DFT results

Compound & Space group & Case & Functional & Remark & Result & measured \\
\hline
rhombohedral B$_{6}$N$_{5}$Sb & R32 & - & optB86b-vdW & - & hole effective mass (harmonic mean over directions) 0.351 m_0 & - \\
monoclinic Al$_{2}$PAs & Cm & biaxially strained by +1.6% in the (001) plane & LDA & - & hole effective mass (harmonic mean over directions) 0.271 m_0 & - \\
monoclinic Ge$_{2}$SiN$_{4}$ & Pm & [001], [010] shear strain component = +3.6% & PBE & doubtful & hole effective mass (harmonic mean over directions) 1.521 m_0 & - \\
monoclinic GeSiN$_{2}$O & P2$_{1}$ & biaxially strained by +2.4% in the (001) plane & LDA & - & hole effective mass (harmonic mean over directions) 3.944 m_0; strain energy 11.24 meV per atom; average of the two in-plane principal stresses (tension taken as positive) 6.026 GPa & - \\
Al6AsP2Sb3 & Cm & +1.6% uniaxial strain along [001] & PBE & - & hole effective mass (harmonic mean over directions) 0.204 m_0; strain energy 1.975 meV per atom; longitudinal stress in uniaxial tension (+) or compression (−) 1.519 GPa & - \\
tetragonal TiHfPb$_{2}$O$_{6}$ & I4mm & - & PBEsol & - & hole effective mass (harmonic mean over directions) 0.501 m_0 & - \\
orthorhombic ScKBr$_{4}$ & Cmmm & [001], [100] shear strain component = +4.5% & r2SCAN & - & hole effective mass (harmonic mean over directions) 2.575 m_0 & - \\
rhombohedral ZnS & R3m & [11$\bar{2}$0], [0001] shear strain component = +4.5% & PBE & - & hole effective mass (harmonic mean over directions) 0.420 m_0; strain energy 3.599 meV per atom; shear stress component 1.267 GPa & unstrained ZnS (phase not stated): hole mass = 0.58 m_e (300 K, zincblende and wurtzite not distinguished) \\
tetragonal TiZrBa$_{2}$O$_{6}$ & P4/mmm & - & RPBE & doubtful & hole effective mass (harmonic mean over directions) 1.267 m_0 & - \\
orthorhombic CdPbSeTe & Pmm2 & - & PBE+D3(BJ) & - & hole effective mass (harmonic mean over directions) 0.538 m_0 & - \\
trigonal TiHf$_{2}$O$_{6}$ & P$\bar{3}$m1 & - & PBEsol & - & hole effective mass (harmonic mean over directions) 0.695 m_0 & - \\
rhombohedral Zn$_{2}$Cd$_{2}$HgS$_{5}$ & R3m & - & PBE & - & hole effective mass (harmonic mean over directions) 0.305 m_0 & - \\
Ca2TiPbO6 & Fm-3m & - & WC & - & hole effective mass (harmonic mean over directions) 1.181 m_0 & - \\
Te2MoO9 & Cmmm & - & MS2 & doubtful & hole effective mass (harmonic mean over directions) 1.585 m_0 & - \\
TiSi2C3 & Cmc21 & - & PBEsol & - & hole effective mass (harmonic mean over directions) 1.342 m_0; polycrystalline shear modulus in the Voigt-Reuss-Hill approximation 94.37 GPa; aggregate Young's modulus Y (VRH) 244.4 GPa; Hill-averaged Poisson ratio 0.295; longitudinal sound velocity v$_{l}$ (polycrystalline) 9.625 km s⁻¹ & - \\
CaTiO3 & R3m & - & PBEsol & - & hole effective mass (harmonic mean over directions) 1.199 m_0 & - \\